DFT results

| Crystal | Space group | System | Theory | Remark | Result |
|---|---|---|---|---|---|
| Pu1 Zn2 | P6/mmm, #191 | - | PBEsol | doubtful | largest spin moment on one atom 4.823 μB |
| NpZn3 | Pm-3m | - | HSE06 | not the ground state | net moment 0.0 μB/atom |
| As5 B1 Ga2 In2 | Cm, #8 | uniaxially strained by +2% along [100], zero transverse strain | AM05 | doubtful: the gap is so narrow that the bands may be crossed or inverted | calculated band gap 0.0 eV |
| Co5SnAs2 | Immm | - | PBEsol | - | density of states within about 0.2 eV of the Fermi level 1.026 states/eV per atom; spin polarisation near the Fermi level -11.47 %; largest spin moment on one atom 0.224 μB |
| Al2 Cu1 Ru1 | P4/mmm, #123 | - | WC | - | elastic Debye temperature 509.9 K |
| ordered Sc3Mg0.5Zn0.5N | R32, #155 | - | AM05 | doubtful: the average over energy may be far from the value at the Fermi level itself, and can even change the other way | density of states within about 0.2 eV of the Fermi level 0.967 states/eV per atom |
| C1 Hf1 Nb1 S1 | P3m1, #156 | - | r²SCAN-L | doubtful: it includes the strain energy of another functional's geometry | energy of formation -1.2 eV/atom |
| Be2SeS | P-4m2 | - | PBEsol | - | hole mass (harmonic mean over directions) 0.406 m_e |
| As4 Ca1 Ni1 Pd1 Sr1 | P1, #1 | - | r2SCAN | - | density of states within about 0.4 eV of the Fermi level 0.366 states/eV per atom |
| ordered PbSn2ZnSe0.5S3.5 | P1, #1 | - | r2SCAN | - | volume 26 Å³/atom |
| Na4Ga4As3P | P1 | - | PET-OMAD-S (machine-learned potential) | - | lowest optical phonon at the zone centre (negative if imaginary) 49.83 cm⁻¹ |
| Cu1 Y1 | Pm-3m, #221 | - | PET-OMat-S (machine-learned potential) | without LO-TO splitting | top optical phonon 141 cm-1 |
| Be1 Hg2 Te3 | Cmc21, #36 | - | PBEsol+D3 | - | calculated smallest direct gap 0.350 eV |
| Co1 In2 Ni1 Sn2 | R3m, #160 | (11-20) plane strained biaxially by +1.6% | r²SCAN-L | - | density of states within about 0.2 eV of the Fermi level 0.589 states/eV per atom |
| Hg5 Ta1 | P4/mmm, #123 | - | r2SCAN | doubtful: it relaxed to a cell whose proportions differ from the given one's by over 8% | density of states within about 0.2 eV of the Fermi level 0.490 states/eV per atom |
| C4 Ta3 Zr1 | Pm-3m, #221 | - | PBEsol | - | energy of formation -0.8 eV/atom |